Formula	Symmetry	Theory	Remark	Mixing enthalpy with respect to R-3m Zr4Ru and R-3m Nb4Ru [meV per atom]
rhombohedral Zr2Nb2Ru	No. 160	MS-PBEl	doubtful: it includes the strain energy of another functional's geometry	78.81